## non-crystalline TiO2 with 4.1 surface OH groups per square nanometer, dicarbonyl(cyclopentadienyl)(ethyl)ruthenium adsorbed, 1.46 nm² of surface per supercell
transition-state theory on ωB97M-V//r²SCAN+rVV10 results
remark: not checked against measurements; one patch of a glass that a learned potential made
k_B T² d ln k_des/dT for molecular desorption at 250 °C: 0.92 eV
decadic logarithm of the molecular desorption rate constant in s⁻¹ at 150 °C: 7.0
decadic logarithm of the molecular desorption rate constant in s⁻¹ at 250 °C: 9.1
decadic logarithm of the molecular desorption rate constant in s⁻¹ at 350 °C: 10.5
decadic logarithm of the molecular desorption rate constant in s⁻¹ at 450 °C: 11.5

## XeF2 adsorbed on OH-terminated amorphous InGaZnO4 (6.9 OH nm⁻²), coverage 0.86 per nm², reacted: split into Xe (unbound), F (on Ga and Zn) and F (on Ga), 2 Xe-F bonds opened
rev-vdW-DF2//r²SCAN+rVV10 results
remark: not checked against measurements; one small patch, and a learned potential made the glass; the surface is metastable, as it has a lower form; other products may be lower
adsorption energy of the reacted state relative to the gas-phase molecule (negative if exothermic): -1.39 eV

## TiSi (space group Pnma), freestanding [001]-oriented nanowire, 0.82 nm in diameter,, 18-atom Ti9Si9 repeat unit
r²SCAN results
remark: magnetic here, unlike the bulk, perhaps spuriously; a lower magnetic state may have been missed
max. site magnetic moment: 0.84 Bohr magnetons
minimum atomic magnetic moment m_min (negative when opposite to the largest moment): -0.25 Bohr magnetons
summed site magnetic moments Σm_i per 18-atom cell: 0.54 Bohr magnetons

## a-InGaZnO (In:Ga:Zn = 2:1:1), O atom (bonded to 2 In and 1 Ga; 3.27 Å from the defect) at interstitial H (charge -1; as H on metal; nearest metals In at 1.8 Å, Ga at 2.4 Å, In at 2.6 Å, In at 3.2 Å and Zn at 3.4 Å)
LAK on r²SCAN geometries results
remark: such values missed their lab check; a learned potential made the glass; usually not the lowest form at this charge; includes a lasting rearrangement of the glass
¹⁷O quadrupole coupling constant (C_Q): 5.11 MHz